DFT results

With r2SCAN+rVV10 on rescaled PBEsol geometries, we obtain for the Au solute atom at the (111) surface of nickel (Ni) (space group Fm-3m, cubic) (unreconstructed stepped (332) slab, type-B close-packed step edge with a triangular microfacet, terraces 11.3 Å across, terrace-adsorbed Au in the fcc hollow position, 7.3 Å of step per adatom) a μ(Au) of 0.1 Bohr magnetons.